Computed values

With r2SCAN on HSE06 geometries, we obtain for the (Sc$_{Zr}$–Ge$_{Zr}$) defect complex in monoclinic zirconia (charge 0, spin 1/2, about C1 symmetry, nucleus: O with 3 Zr at 2.11 to 2.17 Å and 1 O at 2.16 Å, 2.16 Å from the atom with the most spin) (remark: a lower, rearranged state exists; in a test radical the isotropic part was over 25% off the all-electron value) an isotropic hyperfine parameter a for ¹⁷O of -86.9 MHz and a ¹⁷O dipolar hyperfine coupling T (A∥ = a$_{iso}$ + 2T) of -69.1 MHz.
Calculations on the (Sn$_{Hf}$–N$_{O}$) defect complex in monoclinic hafnium oxide in P2$_{1}$/c (charge +2, spin 1/2, on the O site with 3 Hf at a mean 2.08 Å, about C1 symmetry, nucleus: O with 1 N at 1.39 Å and 3 Hf at 2.25 to 2.28 Å, 1.39 Å from the atom with the most spin) with PBEsol on HSE06 geometries yield an isotropic hyperfine parameter a for ¹⁷O of -6.59 MHz, a ¹⁷O dipolar hyperfine coupling T (A∥ = a$_{iso}$ + 2T) of -22.2 MHz, a ¹⁷O quadrupole coupling constant of -10.6 MHz and a net spin within the atom's Voronoi cell of 0.127 electrons.
With PBEsol on HSE06 geometries, we obtain for F on O's site next to Hf on Al's site in α-Al2O3 in R-3c (charge -1, spin 1/2, about C1 symmetry, nucleus: O with 4 Al at 1.87 to 2.01 Å, 3.32 Å from the atom with the most spin) an isotropic hyperfine parameter a for ¹⁷O of -45.7 MHz, a ¹⁷O dipolar hyperfine coupling T (A∥ = a$_{iso}$ + 2T) of -6.03 MHz, a ¹⁷O quadrupole coupling constant of 2.32 MHz and a net spin within the atom's Voronoi cell of 0.062 electrons.
With DD-PBE0 on HSE06 geometries, we obtain for the (La$_{Zr}$–C$_{O}$) defect complex in ordered Hf$_{0.5}$Zr$_{0.5}$O$_{2}$ in Pc (polar orthorhombic phase, Hf and Zr in alternate (001) planes, charge 0, spin 1/2, on the O site with 1 Hf and 2 Zr at a mean 2.11 Å, about C1 symmetry, nucleus: O with 2 Hf at 2.15 to 2.18 Å and 2 Zr at 2.15 to 2.36 Å, 2.55 Å from the atom with the most spin) an isotropic hyperfine parameter a for ¹⁷O of -18.6 MHz, a ¹⁷O dipolar hyperfine coupling T (A∥ = a$_{iso}$ + 2T) of -5.09 MHz and a net spin within the atom's Voronoi cell of 0.034 electrons.